Simulation summary

At the PBEsol level, the (001) surface of FeSi-type RhSn (7.7 Å slab) shows an E_vac − E_F of 4.49 eV.